Simulation summary

Li4Sr3Ge2N6 in C2/m, (001) face; DFT-r2SCAN; surface energy 1.00 J/m2
MgBeTe2 in I-42d, (110) face; DFT-r2SCAN; surface energy 0.38 J/m2
Ti6Ga2N in P4/mmm, (201) face; DFT-r2SCAN; surface energy 2.00 J/m2
G-phase Ta6Fe16Si7, (100) face; DFT-r2SCAN; surface energy 2.50 J/m2
Sc3NiC4 in Immm, (001) face, ISPIN = 1; DFT-r2SCAN; surface energy 1.93 J/m2
NaCrSi2O6 in C2/c, (110) face; r²SCAN+U; surface energy 1.18 J/m2
fluorite protactinium(IV) oxide, (331) face; DFT-r2SCAN; surface energy 1.37 J/m2
Al2Zr5N3 in R-3m, (01-12) surface; DFT-r2SCAN; surface energy 1.63 J/m2
Pr4FeSn8 in Pmm2, (113) surface; DFT-r2SCAN; surface energy 0.84 J/m2
Fe6Si2B in P-62m, (10-10) face; DFT-r2SCAN; surface energy 2.26 J/m2
27R-carborundum, (10-11) face; r²SCAN+rVV10 (remark: may be polar); surface energy 3.57 J/m2; vs experiment: SiC (phase not stated): mean surface energy 2.8 J/m² (ceramic)
ZnHfO3 in R-3c, (10-14) surface; DFT-r2SCAN; surface energy 1.38 J/m2
YHf2N3 in P-3m1, (10-12) face; DFT-r2SCAN; surface energy 1.54 J/m2
dithallium trisulfide in Cc, (111) face; r²SCAN+rVV10; surface energy 0.32 J/m2
CuCd2GaTe4 in I-42m, (102) surface; DFT-r2SCAN; surface energy 0.31 J/m2
MnIr5 in P2/m, (001) surface; DFT-r2SCAN; surface energy 2.13 J/m2
Co3SnB in Pm-3m, (111) surface; DFT-r2SCAN; surface energy 1.85 J/m2
Hf2NbAl in Cmcm, (041) face; DFT-r2SCAN; surface energy 2.13 J/m2
Ti4Cr2Ge5 in Ibam, (110) face, ISPIN = 1; DFT-PBEsol; surface energy 1.70 J/m2
Cu2SnSe2S in Cc, (010) surface; DFT-r2SCAN; surface energy 0.39 J/m2
YFe2Ga in Pmma, (001) face; DFT-r2SCAN; surface energy 0.99 J/m2
V4Mo3Al in P4/mmm, (100) face; DFT-r2SCAN; surface energy 2.65 J/m2
LaPt2Si in Cmcm, (131) face; DFT-r2SCAN; surface energy 1.10 J/m2
CZSiS in Pmn21, (120) face; r²SCAN+rVV10; surface energy 0.50 J/m2